PBEsol run on ordered Hf0.25Zr0.25Ti0.5Se2, 2D form finished: energy of mixing from HfTiSe4 and ZrTiSe4 as such sheets = 0.117 meV/atom